DFT results

Mg4Cu2In5 (P2/m) by DFT (r2SCAN) => E$_f$ -0.11 eV atom⁻¹
RaCuFeCmO$_5$ (P4mm) by r²SCAN+U => E$_f$ -2.34 eV atom⁻¹
VRhPt$_2$ (P4/mmm) by DFT (r2SCAN) => E$_f$ -0.50 eV atom⁻¹
Ni$_{15}$PdAl$_4$ (P4/mmm) by DFT (r2SCAN) => E$_f$ -0.32 eV atom⁻¹
TaCrMnGa (F$\bar{4}$3m) by DFT (r2SCAN) => E$_f$ -0.11 eV atom⁻¹
ZrCoPtIn (F$\bar{4}$3m) by DFT (r2SCAN) => E$_f$ -0.66 eV atom⁻¹
CuMn$_5$Te$_8$ (F$\bar{4}$3m) by r²SCAN+rVV10 => E$_f$ -0.41 eV atom⁻¹
RbCe$_2$S$_4$ (Pnma) by r²SCAN+rVV10 => E$_f$ -2.10 eV atom⁻¹
CsTlAg$_2$F$_6$ (R3) by DFT (r2SCAN) => E$_f$ -1.86 eV atom⁻¹
MgZrNi$_4$ (F$\bar{4}$3m) by DFT (r2SCAN) => E$_f$ -0.38 eV atom⁻¹
C22H20CdN6O10 (P-1) by r²SCAN+rVV10 => E$_f$ -0.42 eV atom⁻¹
Gd$_2$CdS$_4$ (Fd$\bar{3}$m) by r²SCAN+rVV10 => E$_f$ -1.89 eV atom⁻¹
K$_2$UZrO$_6$ (Fm$\bar{3}$m) by DFT (r2SCAN) => E$_f$ -3.12 eV atom⁻¹
YbAcON (Pca2$_1$) by DFT (r2SCAN) => E$_f$ -2.21 eV atom⁻¹
La$_3$MgCu$_2$ (P4/mmm) by DFT (r2SCAN) => E$_f$ -0.11 eV atom⁻¹
Al$_2$S$_3$ (aluminium sulphide) (Cc) by DFT (r2SCAN) => E$_f$ -1.24 eV atom⁻¹; vs experiment: Al2S3 (P61): formation enthalpy -172.9 kcal/mol (298 K, combustion microbomb calorimetry)